First-principles data

At the rev-vdW-DF2 level, an ordered monolayer of the carboxylic acid C8H8O2 (R-COOH → RCOO* + ½ H2, R = benzyl) on bare Co(0001) surface (4.76 molecules per nm², 2 per cell) (remark: this kind of calculation missed its lab check) shows a monolayer thickness d between the uppermost atoms of the uncoated substrate and of the molecules, neglecting H of 7.5 angstrom.
According to rev-vdW-DF2, an ordered monolayer of the phosphonic acid C6H6F9O3P (R-PO(OH)2 → RPO3H* + ½ H2, R = 1H,1H,2H,2H-perfluorohexyl) on bare Rh(111) surface (2.3 molecules per nm², 1 per cell) (remark: this kind of calculation missed its lab check) has a monolayer thickness d between the uppermost atoms of the uncoated substrate and of the molecules, neglecting H of 8.5 angstrom.
At the rev-vdW-DF2 level, an ordered monolayer of the alcohol C18H38O (R-OH → RO* + H*, R = octadecyl, H* on a surface anion) on bare Ga₂O₃(010) in its β phase (2.91 molecules per nm², 2 per cell) (remark: this kind of calculation missed its lab check) shows a monolayer thickness d between the uppermost atoms of the uncoated substrate and of the molecules, neglecting H of 13.7 angstrom.
According to rev-vdW-DF2, an ordered monolayer of the thiol C11H25NS (R-SH → RS* + ½ H2, R = 11-aminoundecyl) on bare Ta(110) (5.21 molecules per nm², 2 per cell) (remark: this kind of calculation missed its lab check) has a monolayer thickness d between the uppermost atoms of the uncoated substrate and of the molecules, neglecting H of 15.4 angstrom.
According to rev-vdW-DF2, an ordered monolayer of the carboxylic acid C8H8O2 (R-COOH → RCOO* + H*, R = benzyl, H* on a surface anion) on bare anatase TiO₂(101) slab (2.58 molecules per nm², 1 per cell) (remark: this kind of calculation missed its lab check) has a monolayer thickness d between the uppermost atoms of the uncoated substrate and of the molecules, neglecting H of 4.5 angstrom.
At the rev-vdW-DF2 level, an ordered monolayer of the alkene C13H24 (Ge-H* + R-CH=CH2 → Ge-CH2CH2R*, R = undec-10-enyl) on H-passivated Ge(100)-2×1 surface with H–Ge–Ge–H dimers (3.13 molecules per nm², 1 per cell) (remark: this kind of calculation missed its lab check) shows a monolayer thickness d between the uppermost atoms of the uncoated substrate and of the molecules, neglecting H of 9.6 angstrom.
At the rev-vdW-DF2 level, an ordered monolayer of the phosphonic acid C6H7O3P (R-PO(OH)2 → RPO3H* + H*, R = phenyl, H* on a surface anion) on bare GaN(10-10) (3.04 molecules per nm², 1 per cell) (remark: this kind of calculation missed its lab check; protons moved, so the layer isn't quite the equation's product) shows a monolayer thickness d between the uppermost atoms of the uncoated substrate and of the molecules, neglecting H of 6.7 angstrom.
At the rev-vdW-DF2 level, an ordered monolayer of the amine C4H11N (R-NH2 → RNH2*, R = butyl) on bare rutile SnO2(110) (2.33 molecules per nm², 1 per cell) (remark: this kind of calculation missed its lab check; sensitive to the slab's thickness) shows a monolayer thickness d between the uppermost atoms of the uncoated substrate and of the molecules, neglecting H of 3.4 angstrom.
At the rev-vdW-DF2 level, an ordered monolayer of the aminosilane C10H12F5NSi (O-H* + R-SiMe2(NMe2) → O-SiMe2R* + HNMe2, R = pentafluorophenyl) on hydroxylated α-Al₂O₃(0001) slab with 15.3 bridging OH per nm² of surface (2.56 molecules per nm², 2 per cell) (remark: this kind of calculation missed its lab check) shows a monolayer thickness d between the uppermost atoms of the uncoated substrate and of the molecules, neglecting H of 6.6 angstrom.
According to rev-vdW-DF2, an ordered monolayer of the thiol C4H10S (R-SH → RS* + H*, R = butyl, H* on a surface anion) on hexagonal La₂O₃, clean (0001) surface (4.99 molecules per nm², 2 per cell) (remark: this kind of calculation missed its lab check; includes a rearrangement of the surface) has a monolayer thickness d between the uppermost atoms of the uncoated substrate and of the molecules, neglecting H of 6.6 angstrom.
At the rev-vdW-DF2 level, an ordered monolayer of the phosphonic acid C4H11O3P (R-PO(OH)2 → RPO3* + H2, R = butyl) on bare Al(111) (4.15 molecules per nm², 2 per cell) (remark: this kind of calculation missed its lab check) shows a monolayer thickness d between the uppermost atoms of the uncoated substrate and of the molecules, neglecting H of 6.7 angstrom.
At the rev-vdW-DF2 level, an ordered monolayer of the amine C4H11N (R-NH2 → RNH2*, R = butyl) on bare rutile GeO2(110) (3.74 molecules per nm², 2 per cell) (remark: this kind of calculation missed its lab check; sensitive to the slab's thickness) shows a monolayer thickness d between the uppermost atoms of the uncoated substrate and of the molecules, neglecting H of 4.2 angstrom.
At the rev-vdW-DF2 level, an ordered monolayer of the carboxylic acid C7H6O2 (R-COOH → RCOO* + ½ H2, R = phenyl) on bare Ag(111) surface (4.63 molecules per nm², 2 per cell) (remark: this kind of calculation missed its lab check) shows a monolayer thickness d between the uppermost atoms of the uncoated substrate and of the molecules, neglecting H of 6.8 angstrom.
According to rev-vdW-DF2, an ordered monolayer of the phosphonic acid C6H7O3P (R-PO(OH)2 → RPO3H* + ½ H2, R = phenyl) on bare Re(0001) (5.08 molecules per nm², 2 per cell) (remark: this kind of calculation missed its lab check) has a monolayer thickness d between the uppermost atoms of the uncoated substrate and of the molecules, neglecting H of 7.3 angstrom.
At the rev-vdW-DF2 level, an ordered monolayer of the carboxylic acid C7H6O2 (R-COOH → RCOO* + H*, R = phenyl, H* on a surface anion) on pristine (101̄0) face of AlN (4.32 molecules per nm², 2 per cell) (remark: this kind of calculation missed its lab check) shows a monolayer thickness d between the uppermost atoms of the uncoated substrate and of the molecules, neglecting H of 6.4 angstrom.
According to rev-vdW-DF2, an ordered monolayer of the phosphonic acid C4H11O3P (R-PO(OH)2 → RPO3H* + ½ H2, R = butyl) on Ta-terminated (0001) face of θ-TaN (3.84 molecules per nm², 2 per cell) (remark: this kind of calculation missed its lab check; a head's P has sunk onto the metal, so it's no plain phosphonate; a proton has passed between the heads, so the equation gives their average form) has a monolayer thickness d between the uppermost atoms of the uncoated substrate and of the molecules, neglecting H of 6.1 angstrom.